Formula	Case	Functional	Remark	Result
slab model of the tetragonal Hf0.5Zr0.5O2 (001) surface (P42/nmc, free-standing, 6 cation layers)	hkl relative to a 3.6 Å × 3.6 Å × 5.2 Å cell, alternating Hf and Zr cation planes, each surface covered with 4 H2O per 26 Å² cell	r2SCAN+rVV10	not checked against measurements; it may have no barrier to the lower form; only metastable	energy with respect to the bulk monoclinic (P21/c) phase and isolated H2O at 0 K -145.8 meV per cation; relative energy (vs. this slab's lowest-energy structure found) 91 meV per cation
slab model of the tetragonal ZrO2 (101) surface (P42/nmc, free-standing, 6 cation layers)	indexed with a = 3.6 Å, b = 3.6 Å, c = 5.2 Å, coverage of 2 H2O per 45 Å² on each surface	PBEsol on r2SCAN+rVV10 geometries	not checked against measurements	energy with respect to the bulk monoclinic (P21/c) phase and isolated H2O at 0 K 149.4 meV per cation; E_rel of the parent crystal (reference: bulk monoclinic P21/c) 78.7 meV per cation